DFT results

Formula	Symmetry	System	Theory	Static dielectric constant ε0	lab value
Na₃Cl₂Br	I4/mmm	ε_biax = +2% in the (110) plane	DFT-PBEsol	7.1	-
BeBr2	Ibam	+3% uniaxial strain along [001]	PBE+D3(BJ)	4.1	-
NaO	P6̄2m	-	DFT-PBEsol	5.8	-
MgO	-	under biaxial strain of +4.5% in the (111) plane, other dimensions fixed	DFT-PBEsol	13.8	unstrained MgO (cubic, Fm-3m): static permittivity 10